Simulation summary

Sb2STe2 (Pm) / r²SCAN+D3(BJ) / reciprocal of the direction-averaged inverse hole effective mass: 0.144 m0